First-principles data

Formula  System  Method  Remark  Result
free-standing rutile (P42/mnm) SnO2(110) slab with 6 cation layers  Al-doped on Sn sites in a 2×1 cell, 2 Al and 1 O vacancy per 43 Å² cell, bare, dopants in the middle layers  LDA on r2SCAN+rVV10 geometries  not checked against measurements  solution energy (taking up corundum and giving off rutile SnO2) 1.121 eV per Al; magnitude of the change on doping in the vacuum-level step 0.08 eV
unsupported (001) nanosheet comprising 6 cationic layers of m-ZrO2 (P21/c)  2×1 surface cell, unpassivated surfaces, 1 Al_Zr and 1 F_O co-doping per 54 Å² supercell, dopants in the central layers of the slab  r2SCAN on r2SCAN+rVV10 geometries  not checked against measurements  solution energy (taking up corundum and HF and giving off monoclinic ZrO2 and H2O) 0.185 eV per Al; magnitude of the change on doping in the vacuum-level step 0.11 eV